According to hybrid DFT (HSE06), monoclinic Nd5As2O10Cl (C2/m) (remark: 4f levels left out) has a calculated band gap of 4.49 eV.